Calculated properties

When a sheet of Sn2TeS6 (P-31m) (4 layers) is calculated with PET-OMat-S+D3(BJ) (machine-learned potential), the cleavage energy E_cl is 0.33 J/m^2. We ran PET-MAD-S 1.6+D3(BJ) (machine-learned potential) on a sheet of HfPtS4 (C2/m) (1 ML) and found that its cleavage energy E_cl is 0.36 J/m^2. When a sheet of ZrSHCl (R3m) (1 ML) is calculated with rev-vdW-DF2, the cleavage energy E_cl is 0.33 J/m^2. When a sheet of IrSF (P3m1) (2 ML) is calculated with rVV10, the cleavage energy E_cl is 0.58 J/m^2. We ran rev-vdW-DF2 on a sheet of berndtite (SnS2) (P-3m1) (1 ML) and found that its cleavage energy E_cl is 0.29 J/m^2. When a sheet of ZrSiTe (P4/nmm) (1 ML) is calculated with DFT (LDA), the cleavage energy E_cl is 0.43 J/m^2. We ran SevenNet-l3i5+D3(BJ) (machine-learned potential) on a sheet of TiP2O6F2 (P-3m1) (2 ML) and found that its cleavage energy E_cl is 0.34 J/m^2. When a sheet of HfTiSnS6 (R3) (2 ML) is calculated with rVV10, the cleavage energy E_cl is 0.38 J/m^2.